Computed values

We ran PBEsol on the neutral Va_{Tl} defect in thallium sesquioxide (Tl2O3) (R-3c, No. 167) (supercell of 30 atoms) (remark: doubtful: the moment doesn't fit the electron count, so bands are partly filled on this k-mesh) and found that its total spin magnetic moment of the cell is 3.125 μ_B and its largest atomic spin magnetic moment is 0.626 μ_B.
When Al2In3P3Sb2 (Cm) is calculated with r2SCAN (remark: doubtful), the hole effective mass (harmonic mean over directions) is 0.307 m_0.